Calculated properties

Cu₄Ni₅ (space group No. 139)
functional: r²SCAN
interband imaginary permittivity ε″ at 3 eV: 11
interband imaginary permittivity ε″ at 5 eV: 5.0

CuGa₂NiSr₂ (space group No. 72)
functional: r²SCAN
interband imaginary permittivity ε″ at 0.5 eV: 54
interband imaginary permittivity ε″ at 0.75 eV: 22
interband imaginary permittivity ε″ at 1 eV: 18
interband imaginary permittivity ε″ at 1.25 eV: 28
interband imaginary permittivity ε″ at 1.5 eV: 16
interband imaginary permittivity ε″ at 2 eV: 12

CrMnNbV (space group No. 216)
functional: r²SCAN
interband imaginary permittivity ε″ at 3 eV: 27
interband imaginary permittivity ε″ at 5 eV: 15

AgGa₂In₆ (space group No. 12)
functional: r²SCAN
interband imaginary permittivity ε″ at 3 eV: 7.0
interband imaginary permittivity ε″ at 5 eV: 1.5